Computed values

With rev-vdW-DF2, we obtain for ZnF_ads on ruthenium (0001) a nearest surface Ru distance from adsorbate Zn of 2.66 Å and a d_Zn–F of the adsorbed species of 1.77 Å.